Zr2WGe2 (space group P4/mbm), (100) facet, 6.8 Å film / r2SCAN+SOC / E_vac − EF: 3.95 eV